Calculated properties

Crystal  Symmetry  System  Method  Remark  Result
AgCu5  Cmmm  (010) surface, 21.9 Å film  HISS  doubtful: it includes the strain energy of another functional's geometry  specific surface energy 1.4 J m-2
Hf3Zr4TiN8  Cm  neutral Hf vacancy (site 3 of 3), 48-atom cell  WC  -  D(E) averaged from about 0.4 eV below to about 0.4 eV above E_F 0.299 states/eV per atom
orthorhombic Mg2Rh3In  Cmmm, No. 65  -  PET-OMat-S (machine-learned potential)  -  minimum optical phonon frequency ω_min at the Γ point (imaginary modes negative) 74.07 cm^-1
monoclinic Ni3AgCu2Al8  Pm, No. 6  -  EAM (force field)  doubtful: it relaxed to a cell whose proportions differ from the given one's by over 8%  Voigt–Reuss–Hill shear modulus 35.05 GPa; Young's modulus (Voigt–Reuss–Hill average) 94.15 GPa; maximum zone-centre phonon frequency ω_max of the modelled cell 327.5 cm^-1; formation energy referenced to the R3m phases of Ag2CuAl4 and Ni2CuAl4 7.869 meV atom⁻¹; Poisson's ratio from the Hill-averaged bulk and shear moduli 0.343; isotropic aggregate V_P 5.429 km s⁻¹
rhombohedral CrCl3  -  atomically thin sheet, 1 layer  DFT-HSE06  -  conduction band minimum below the vacuum level 4.5 eV
Bi3Sb3Te8  C2/m  -  SCAN  -  D(E) averaged from about 0.4 eV below to about 0.4 eV above E_F 0.366 states/eV per atom
triclinic Ca4Cu  P-1, No. 2  neutral Ca monovacancy (10-fold site), 30-atom cell  DFT-r2SCAN  -  D(E) averaged from about 0.4 eV below to about 0.4 eV above E_F 0.892 states/eV per atom
rhombohedral Ti2Zr2MoC5  R3m, No. 160  -  DFT-PBEsol  -  D(E) averaged from about 0.4 eV below to about 0.4 eV above E_F 0.271 states/eV per atom